Calculated properties

When [Co(C2H3N3)(H2O)5]²⁺ in aqueous solution (octahedral, quartet, ligand bound by 1 ring N, protonated at ring N; ligand, in any protonation state: 1,2,4-triazole) is calculated with B3LYP-D4/C-PCM with 12 explicit outer waters, the avg. d(Co–N_ring) is 2.108 Å, the mean Co–O(water) bond distance is 2.158 Å, the number of hydrogen bonds donated to outer-sphere water molecules is 11 and the number of hydrogen bonds accepted from outer-sphere water molecules is 5.

We ran B3LYP-D4/C-PCM with 12 explicit outer waters on [Co(CHN4)(H2O)5]+ in aqueous media (octahedral, quartet, ligand bound by 1 ring N; ligand, in any protonation state: tetrazolate) and found that its avg. d(Co–N_ring) is 2.128 Å, its mean Co–O(water) bond distance is 2.152 Å, its number of hydrogen bonds donated to outer-sphere water molecules is 10 and its number of hydrogen bonds accepted from outer-sphere water molecules is 6.

When [Co(C3H4N2)(H2O)5]3+ in water (octahedral, singlet, ligand bound by 1 ring N, protonated at ring N; ligand, in any protonation state: pyrazole) is calculated with B3LYP-D4/C-PCM with 12 explicit outer waters, the avg. d(Co–N_ring) is 1.919 Å, the mean Co–O(water) bond distance is 1.922 Å, the number of hydrogen bonds donated to outer-sphere water molecules is 10 and the number of hydrogen bonds accepted from outer-sphere water molecules is 0.00.